First-principles data

We ran r2SCAN on Ni substituting for Al at the Σ5 (310)[001] symmetric tilt grain boundary in L1_2-Al₃Sc (Al substitutional site, 0.9 Å off the boundary plane, 1 solute/1.06 nm²) (remark: not checked against measurements) and found that its energy of the segregated solute minus that of the solute on a substitutional site in bulk Al₃Sc is -1.19 eV. We ran rev-vdW-DF2 on Ni substituting for Al at the coincidence interface of Al3Sc(111) with two sheets of graphene (one solute atom per 0.87 nm², matched at 3:16 surface cells, rotated by 30°, graphene strained by 1.8% and 1.8%) (remark: not checked against measurements; an idealized interface, with no sites tried inside the graphene) and found that its ΔE_seg for the lowest-energy segregation site, bulk Al₃Sc substitutional reference (negative = attractive) is 0.56 eV. When Cu substituting for Al at the coincidence interface of Al₃Sc(111) with Si-terminated 3C-SiC(111) (substituting for Al 1.3 Å from the interface plane, one solute atom per 1.16 nm², matched at 4:13 surface cells, rotated by 13.9°, SiC strained by 4.1% and 4.1%) is calculated with r2SCAN (remark: not checked against measurements; an idealized interface, with no sites tried inside the SiC), the energy of the segregated solute minus that of the solute on a substitutional site in bulk Al₃Sc is 0.00 eV. We ran PBEsol on the Ni_Sc substitutional defect at the coincidence interface between Al₃Sc(111) and O-terminated SiO₂(0001) (α-quartz) (one impurity atom per 0.87 nm², near-coincidence match of 3:4 surface cells, in-plane rotation 30°, misfit accommodated by straining SiO₂ 1.7% and 1.7%) (remark: not checked against measurements; an idealized interface, with no sites tried inside the SiO2; the partner has distorted; a lower structure may exist; the solute relaxes over 1 Å off that site) and found that its ΔE_seg for the lowest-energy segregation site, bulk Al₃Sc substitutional reference (negative = attractive) is -1.14 eV. We ran RPBE on Ti substituting for Sc at the coincidence interface of Al3Sc(111) with Ta-terminated WC-type TaN(0001) (one solute atom per 0.87 nm², matched at 1:4 surface cells, rotated by 0°, TaN strained by -1.6% and -1.6%) (remark: not checked against measurements; an idealized interface, with no sites tried inside the TaN) and found that its ΔE_seg for the lowest-energy segregation site, bulk Al₃Sc substitutional reference (negative = attractive) is -0.31 eV. When titanium substituted for scandium at the coincidence-site-lattice (CSL) interface of Al₃Sc(111) and Ru(0001) (substitution at the Sc site under greatest compression, one solute per 0.87 nm², 3:13 surface-cell ratio, relative rotation 16.1°, Ru under 2.7% and 2.7% strain) is calculated with r2SCAN (remark: not checked against measurements; an idealized interface, with no sites tried inside the Ru), the energy of the segregated solute minus that of the solute on a substitutional site in bulk Al₃Sc is -0.33 eV.